First-principles data

Task: estimate the PBE result for MgCdZn2O4 (I-42m) (remark: doubtful: it includes the strain energy of another functional's geometry).
Answer: energy of mixing from CdZnO2 and MgZnO2 in the P-4m2 structure 0.945 meV/atom